Computed values

non-polar orthorhombic (Pbcn) Hf0.5Zr0.5O2 with S on 6.25% of the anion sites, stress-free, one quasi-random Hf16Zr16O60S4 cell | r²SCAN+rVV10 | effective coordination number of S: 3.9 | average length of bonds to S: 2.559 Å